Calculated properties

SevenNet-0+D3(BJ) (machine-learned potential) predicts that Al$_2$ZnSiAs$_4$ [I$\bar{4}$2m, #121] has a compression modulus of 70 GPa.